Computed values

Within ωB97M-V//ωB97X-D3(BJ), the precursor complex for gas-phase protolysis, WOF4 + (CH3)3CNH2 → WO((CH3)3CNH)F3 + HF (singlet) (remark: not checked against measurements) is found to have a ΔH(298 K) relative to separated reactants of -118.7 kJ mol⁻¹. Within ωB97M-V//ωB97X-D3(BJ), the post-reaction complex of the silylation MoOCl3 + SiH2Cl2 → MoO(SiHCl2)Cl2 + HCl in the gas phase (doublet) (remark: not checked against measurements) is found to have a ΔH(298 K) relative to separated reactants of 32.9 kJ mol⁻¹. Within PW6B95-D3(BJ)//ωB97X-D3(BJ), the pre-reaction complex of the gas-phase ligand exchange TaHI4 + AlH3 → TaH2I3 + AlH2I (singlet) (remark: not checked against measurements) is found to have a ΔH(298 K) relative to separated reactants of -137.4 kJ mol⁻¹. Within PBE0-D3(BJ)//ωB97X-D3(BJ), an intermediate of the gas-phase ligand exchange Hf(N(CH3)2)3Cp + BH3 → HfH(N(CH3)2)2Cp + BH2N(CH3)2 (singlet, with both the old and the new bonds) (remark: not checked against measurements) is found to have a ΔH(298 K) relative to separated reactants of -200.8 kJ mol⁻¹.